Computed values

AlAsO₄ (aluminium arsenate) in No. 4 by MACE-MPA-0 (machine-learned potential) → total energy with respect to the C2221-ordered phase 159.6 meV atom⁻¹